Crystal, Symmetry, Method, Lowest zone-center optical phonon frequency (negative if imaginary) [cm^-1]
CdLiRbSe₂, I-4m2, r2SCAN, 52.39